The initial uptake of MoOCl4 with no inhibitor on bare TiN(100) against amorphous SiO2 terminated by 4.1 OH per nm² (precursor at 10 Pa) was studied in transition-state theory on rev-vdW-DF2//r2SCAN+rVV10 (no better than guessing on published processes) (remark: this method missed its lab check on sticking probabilities; first steps on ideal surfaces, not a film's selectivity; one patch of a glass that a learned potential made; the slab has a lower form; this approach missed its lab check on selectivity; uptake on TiN(100) may be too high), where its log₁₀ of the uptake selectivity ratio, TiN(100) over SiO2, at 250 °C equals 2.3, its log₁₀ of the uptake selectivity ratio, TiN(100) over SiO2, at 400 °C equals 2.9 and its log₁₀ of the uptake selectivity ratio, TiN(100) over SiO2, at 550 °C equals 3.2.
an adlayer of atomic H on Ru(10-11) (0.93 nm² cell) was studied in rev-vdW-DF2, where its Φ at 1.1 adsorbates per nm² equals 5.21 eV, its q_Bader per adsorbate (average, 1.1 nm⁻²) equals -0.26 e, its Φ at 4.3 adsorbates per nm² equals 5.23 eV, its q_Bader per adsorbate (average, 4.3 nm⁻²) equals -0.26 e, its Φ at 7.6 adsorbates per nm² equals 5.23 eV and its q_Bader per adsorbate (average, 7.6 nm⁻²) equals -0.24 e.
Within DD-r2SCAN, substitutional Al in diamond (C) (net spin 2 μB at charge +1 and 1 μB at charge 0) (remark: such barriers missed their lab check, and real ones can be far lower) is found to have a classical barrier for hole capture at charge state 0 (configuration-coordinate diagram) of 0.00 eV and a Marcus-theory energy barrier to hole capture, initial charge 0 of 0.00 eV.
Within optB88-vdW//rev-vdW-DF2, the reaction Si(CH3)(OC(CF3)(CHC(CF3)(O)))* → hfac* + SiCH3* on Cu(111) (hfac: hexafluoroacetylacetonate) (remark: not checked against measurements) is found to have a reaction energy at infinite separation of the adsorbed species of 0.53 eV.